- a free-standing (101) film of 8 cation layers cut from polar orthorhombic (Pca21) HfO2, polar axis c, with 2 × (O replaced by 2 F) on each face per 36 Å² cell: r2SCAN+rVV10 (remark: not checked against measurements; the bare film is only metastable; it may have no barrier to the lower form; only metastable) shift in bulk-based ionization potential from the bare-slab value (averaged over both surfaces) 2.42 eV
- Ti(NMe2)4 adsorbed on Si(110), with one H on each top Si atom, coverage 0.80 per nm², intact: r2SCAN+rVV10 (remark: not checked against measurements) binding energy to the surface (negative if bound) -0.56 eV